First-principles data

## orthorhombic strontium lead selenide (SrPb2Se3) [Immm]
r²SCAN+rVV10 results
mean atomic volume: 29.5 Å³ per atom

## BaCaAu2In [I-4m2]
r2SCAN results
ħω_p: 3.81 eV
root mean square (RMS) electron velocity on the Fermi surface: 5.38 ×10⁵ m/s
product of resistivity and mean free path: 19.2 ×10⁻¹⁶ Ω m²
minimum plasma frequency: 3.41 eV
maximum plasma energy ħω_p: 4.00 eV
resistivity × MFP along the best axis: 16.8 ×10⁻¹⁶ Ω m²

## monoclinic copper zinc silicide (Cu6Zn3Si) [P21/m]
r2SCAN results
E_form: -0.05 eV per atom

## orthorhombic Y-Rh-In compound Y6Rh2In [Immm]
r2SCAN results
hyperbolic window width: 0.00 eV
absorptive part ε_2 of the interband dielectric function averaged from 800 to 2500 nm: 36